DFT results

| formula | case | functional | remark | result |
|---|---|---|---|---|
| CH₃CH(CH₃)OH* → CH₃CH(CH₃)O* + H* on Ir(111) already carrying 2.9 × 10¹⁴ CH₂CHCH₂/cm² | supercell area of 1.03 nm² | rev-vdW-DF2 | this method missed its lab check on clean surfaces' barriers; the layer rearranges into a higher form than its reference, and a lower one may exist | activation barrier from the adsorbed reactant 0.54 eV |
| the reaction AlCl3* → AlCl2* + Cl* on Al-terminated RuAl(100) precovered with 1.9 chd per nm² | 1.61 nm² cell, chd: 1,3-cyclohexadiene | r2SCAN+rVV10//rev-vdW-DF2 | the same calculation in rev-vdW-DF2 missed its lab check on clean surfaces' barriers; the saddle has no imaginary mode on a rigid slab | activation barrier from the adsorbed reactant 0.75 eV; energy of the transition state relative to the gas-phase reactant -2.09 eV |
| bond scission in adsorbed SiI₃CH₂CHCH₂ yielding SiI₂CH₂CHCH₂* + I* on the Ni/Si termination of NiSi(010) (Miller indices for b < a < c) | - | optB88-vdW//rev-vdW-DF2 | the same calculation in rev-vdW-DF2 missed its lab check | activation barrier from the adsorbed reactant 0.21 eV; energy of the transition state relative to the gas-phase reactant -2.12 eV |
| CH₃CH(CH₃)CH₃(a) → CH₃C(CH₃)CH₃(a) + H(a) on the Al-terminated (100) face of NiAl | - | optB88-vdW//rev-vdW-DF2 | the same calculation in rev-vdW-DF2 missed its lab check | activation barrier from the adsorbed reactant 1.25 eV; energy of the transition state relative to the gas-phase reactant 0.81 eV |
| HCOOH* → COOH* + H* on Mo(321) already carrying 2.7 × 10¹⁴ CH₂CHCH₂/cm² | supercell area of 1.11 nm² | RPBE//rev-vdW-DF2 | the barrier may be too high, as the path starts above the reactants' lowest state | activation barrier from the adsorbed reactant 0.49 eV; reverse activation barrier from the separately adsorbed products 1.14 eV; energy of the transition state less that on the clean surface, both relative to the gas 0.71 eV |
| the reaction CCCO* → C2* + CO* on Rh(100) | - | optB88-vdW//rev-vdW-DF2 | the same calculation in rev-vdW-DF2 missed its lab check | activation barrier from the adsorbed reactant 0.60 eV |
| elementary step CH₃CH(CH₂)NCCH₃* → CH₃C(CH₂)NCCH₃* + H* at the Co/Si-terminated (110) surface of CoSi₂ | - | optB88-vdW//rev-vdW-DF2 | the same calculation in rev-vdW-DF2 missed its lab check | activation barrier from the adsorbed reactant 0.98 eV |
| reaction Zr(cyclo[C(CH3)CHCCHCH])(MeCp)* → Zr(MeCp)* + cyclo[C(CH3)CHCCHCH]* on Al-terminated D023-ZrAl3(110) | - | RPBE//rev-vdW-DF2 | an adsorbate's ring lies on the surface, and has nearly left its metal; the saddle has no imaginary mode on a rigid slab; the barrier may be too low, as DFT didn't follow the whole path; DFT didn't follow the whole path | activation barrier from the adsorbed reactant 0.90 eV |
| HCOOH* → HCOO* + H* step on ruthenium(101̄5) carrying 1.2 preadsorbed 1,3-cyclohexadiene (chd) molecules per nm² | 1.69 nm² cell, chd: 1,3-cyclohexadiene | r2SCAN+rVV10//rev-vdW-DF2 | the same calculation in rev-vdW-DF2 missed its lab check on clean surfaces' barriers | activation barrier from the adsorbed reactant 0.42 eV; reverse activation barrier from the separately adsorbed products 1.76 eV |
| the reaction HCHO* → HCO* + H* on Al-terminated Ni2Al3(10-11) | - | RPBE//rev-vdW-DF2 | the barrier may be too low, as DFT didn't follow the whole path | activation barrier from the adsorbed reactant 0.85 eV; energy of the transition state relative to the gas-phase reactant -1.16 eV |
| elementary step HCO* → CH* + O* at the Si/Ti-terminated (0001) surface of Ti₅Si₃ | - | RPBE//rev-vdW-DF2 | the program warned about an electronic state | activation barrier from the adsorbed reactant 0.42 eV |
| dissociation of Ti(CH₃)Cl₃* into Ti(CH₂)Cl₃* and H* on the Si-terminated C54 TiSi₂(111) surface precovered with 17.6 Ti atoms/nm² | supercell area of 1.36 nm² | rev-vdW-DF2 | this method missed its lab check on clean surfaces' barriers; the program warned about an electronic state; it may split as it lands | activation barrier from the adsorbed reactant 0.39 eV |